DFT results

[DFT (PBEsol)] Ga3In2N5 (space group Imm2, #44): lowest optical phonon frequency at Γ (imaginary shown as negative) = 90.03 cm⁻¹
[PET-OMat-S+D3(BJ) (machine-learned potential)] CdSrAsI (space group R-3m, #166), (0001) plane strained biaxially by -1%: lowest optical phonon frequency at Γ (imaginary shown as negative) = 27.09 cm⁻¹
[r2SCAN meta-GGA] ScSbO4 (space group Cmmm), on the lattice of ScBiO4: lowest optical phonon frequency at Γ (imaginary shown as negative) = 163.8 cm⁻¹
[r2SCAN meta-GGA] paraelectric barium aluminum oxide: lowest optical phonon frequency at Γ (imaginary shown as negative) = 61.12 cm⁻¹
[DFT-LDA] germanium(IV) selenide (GeSe2) (space group I4/mcm, #140) (remark: doubtful: differences from other cells or methods may come from unequal k-meshes, smearings or other settings): lowest optical phonon frequency at Γ (imaginary shown as negative) = -56.13 cm⁻¹
[MACE-MPA-0 (machine-learned potential)] aluminium monoxycarbide (Al2CO) (space group R-3m, #166), (11-20) plane strained biaxially by +3%: lowest optical phonon frequency at Γ (imaginary shown as negative) = 99.12 cm⁻¹
[HSE06 hybrid DFT] Ru3Nb2La (space group P4/mmm, #123), (100) plane strained biaxially by +0.8%: lowest optical phonon frequency at Γ (imaginary shown as negative) = 61.20 cm⁻¹
[DFT (PBEsol)] GaNaCs2H6 (space group Fm-3m, #225): lowest optical phonon frequency at Γ (imaginary shown as negative) = 80.82 cm⁻¹, mean electronic dielectric constant ε_∞ = 4.297, direction-averaged n(0) = 2.073, refractive index difference n_e − n_o = 0.000
[r2SCAN meta-GGA] GeSi4 (space group R-3m, #166): lowest optical phonon frequency at Γ (imaginary shown as negative) = 66.89 cm⁻¹, average lattice thermal conductivity at 300 K = 71.53 W m-1 K-1, in-plane (⊥ c) lattice thermal conductivity at 300 K = 83.63 W m-1 K-1, κ_L along the c axis at 300 K = 47.34 W m-1 K-1, isotropic average of the lattice thermal conductivity tensor at 300 K in the absence of isotopic disorder = 81.59 W m-1 K-1; vs experimental value: Si0.8Ge0.2 (alloy, Fd-3m): thermal conductivity = 9 W/(m K) (298 K, bulk alloy, approximate)
[PET-MAD-S 1.6 (machine-learned potential)] SnPbSSe (space group R-3m, #166), (0001) plane strained biaxially by -1%: lowest optical phonon frequency at Γ (imaginary shown as negative) = 25.95 cm⁻¹
[r2SCAN+D3(BJ)] Pt2TiS2Se4 (space group P3m1, #156), (0001) plane strained biaxially by -0.5%: lowest optical phonon frequency at Γ (imaginary shown as negative) = 26.29 cm⁻¹
[DFT (PBEsol)] Cd2Zn3S5 (space group I-4m2): lowest optical phonon frequency at Γ (imaginary shown as negative) = 46.13 cm⁻¹, mean electronic dielectric constant ε_∞ = 6.252, direction-averaged n(0) = 2.501, refractive index difference n_e − n_o = 0.016
[r2SCAN meta-GGA] orthorhombic perovskite yttrium indate: lowest optical phonon frequency at Γ (imaginary shown as negative) = 46.16 cm⁻¹, mean electronic dielectric constant ε_∞ = 4.222, direction-averaged n(0) = 2.055
[DFT-LDA] Au2CuZn (space group P4/mmm): lowest optical phonon frequency at Γ (imaginary shown as negative) = 82.14 cm⁻¹
[PET-OMAD-S (machine-learned potential)] ZrGaAl2 (space group I4/mmm): lowest optical phonon frequency at Γ (imaginary shown as negative) = 86.94 cm⁻¹
[DFT (PBEsol)] InScS2 (space group P6_3/mmc, #194): lowest optical phonon frequency at Γ (imaginary shown as negative) = 37.34 cm⁻¹